Computed values

We ran r²SCAN on hexagonal WSi2 (P6222, no. 180) and found that its theoretical least direct gap is 0.82 eV. We ran r²SCAN on a (130)-oriented GaTi8N4 surface (I4/m, no. 87) and found that its surface energy is 2.24 J/m2. When Sc12Ni6Bi (Im-3, no. 204) is calculated with r²SCAN, harmonic, the lowest optical phonon at Γ (negative if imaginary) by r2SCAN is -21 cm⁻¹, the highest phonon at Γ without the LO shift by r2SCAN is 292 cm⁻¹, the lowest phonon among the waves that double the cell (negative if imaginary) by r2SCAN is -27 cm⁻¹, the most imaginary phonon (negative, or 0 if there is none) by r2SCAN is -27 cm⁻¹ and the top of the phonon spectrum by r2SCAN is 292 cm⁻¹. We ran r²SCAN+rVV10 on Bi2Ga2Se5 (P-3m1, no. 164) and found that its width of the hyperbolic range of photon energy is 0.00 eV, its chroma C* is 5, its lightness L* is 78, its redness a* is -4, its yellowness b* is 3 and its share of sunlight that a flat surface absorbs is 52 %. When MgHgSe2 (I-42d, no. 122) is calculated with r²SCANh, the static dielectric constant is 12.3. When Sc4Te5Se (C2/m, no. 12) is calculated with r²SCAN, the free path beyond which half of the heat is carried at 300 K by the Boltzmann equation in r2SCAN is 25.0 nm and the share of the heat-carrying phonons' scattering that is by four-phonon collisions at 300 K by the Boltzmann equation in r2SCAN is 7.3 %. We ran r²SCAN+rVV10 on a (10-10)-oriented Y2Ge surface (P-62m, no. 189) and found that its work function is 3.12 eV. When AgCuHgSnTe4 (I-4) is calculated with r²SCAN, with independent particles, the film's extinction coefficient k at 365 nm is 1.72 and the film's refractive index n at 365 nm is 2.94.